At the harmonic transition-state theory on r²SCAN+rVV10//rev-vdW-DF2 level, the elementary step *CH$_{3}$NH$_{2}$ → *CH$_{3}$NH + *H on tetragonal-phase MoSi$_{2}$(110) with mixed Mo/Si termination (remark: the same calculation in rev-vdW-DF2 missed its lab check on barriers) shows a decadic logarithm of the forward rate coefficient in s⁻¹ at 200 °C of -1.3, a decadic logarithm of the forward rate coefficient in s⁻¹ at 300 °C of 1.2, a decadic logarithm of the forward rate coefficient in s⁻¹ at 400 °C of 3.0, a log10(k$_{rev}$/s⁻¹) at 300 °C, per site at unit coverages of 1.9 and a log10 of the reaction probability per gas-surface collision at 300 °C of -3.6.
At the harmonic transition-state theory on RPBE//rev-vdW-DF2 level, the reaction HBr* → Br* + H* on Al-terminated D023-ZrAl$_{3}$(110) shows a decadic logarithm of the forward rate coefficient in s⁻¹ at 200 °C of 12.0, a decadic logarithm of the forward rate coefficient in s⁻¹ at 300 °C of 12.1, a decadic logarithm of the forward rate coefficient in s⁻¹ at 400 °C of 12.1, a log10(k$_{rev}$/s⁻¹) at 300 °C, per site at unit coverages of -2.8 and a log10 of the reaction probability per gas-surface collision at 300 °C of -2.4.